Computed values

ordered TiSe0.5S0.5 [No. 25], (010) biaxial strain, ε = +3.6% by PBE -> strain energy per atom 33.30 meV/atom, mean biaxial stress (tension positive) 8.825 GPa
SnZnO2 [No. 99] by r2SCAN (remark: doubtful) -> mh* (harmonic average over directions) 1.115 m₀
ordered In0.5Ga0.5Se [No. 186], (0001) biaxial strain, ε = -1.5% by HSE06@PBE -> computed Eg^dir 1.429 eV
ordered IrCl1.5Br1.5 [No. 6] by PBE+D3(BJ) -> formation energy per atom -0.45 eV/atom
Nb2Se5 [I4/mmm] by GFN1-xTB (tight binding) (remark: doubtful: it relaxed to a cell whose proportions differ from the given one's by over 8%) -> volume 37.3 A^3/atom
BaZrTe3 [No. 62] by r2SCAN -> formation energy per atom -1.48 eV/atom
Ge5Sn7 [No. 25] by AM05 -> mean density of states in a window of roughly ±0.4 eV centred on EF 0.087 states/eV per atom
SnGe9 [R3m] by PBEsol (remark: doubtful) -> mean density of states in a window of roughly ±0.2 eV centred on EF 0.048 states/eV per atom